Simulation summary

tetragonal ruthenium dioxide (space group P4_2/mnm), bound P–vacancy pair, with the vacancy on the O site,, P next to 3 O, host Ru displaced off the lattice sites, including the vacancy's formation, P taken from P2 gas, removed O referred to the pure element
functional: PBEsol on rescaled r2SCAN geometries
remark: not checked against measurements; run without spin, though r2SCAN would give the crystal moments
solution energy without ZPE correction: 1.12 eV
energy of dissolution (r2SCAN ZPVE included): 1.21 eV

RhSi (space group Pnma), interstitial Nb
functional: optB86b-vdW on r2SCAN geometries
remark: not checked against measurements; it pushes an atom of Rh off its site
heat of solution of Nb from bulk niobium: 3.52 eV

hexagonal palladium silicide (space group P-62m), Ag replacing Si, the lowest of the inequivalent sites
functional: RPBE on r2SCAN geometries
remark: not checked against measurements
defect formation energy of dissolved Ag, chemical potentials fixed by bulk Ag and bulk Si: 1.77 eV

cubic zirconium carbide (space group Fm-3m), Y replacing Zr, rich limits set by the pure elements or spontaneous vacancies, ignoring other compounds
functional: PBEsol on r2SCAN geometries
remark: not checked against measurements
solution energy of Y under Zr-rich conditions, relative to bulk Y: 0.92 eV
solution energy of Y under C-rich conditions, relative to bulk Y: -0.05 eV